According to r²SCAN, a (010) slab of Y2In (space group Pnma) has a surface energy of 1.04 J/m2.